Calculated properties

WC run on MoRuCoPtSi8 in P2/m (remark: doubtful: it includes the strain energy of another functional's geometry) finished: Ru2CoPtSi8–Mo2CoPtSi8 mixing energy (P2/m endmembers as reference) = 24.14 meV/atom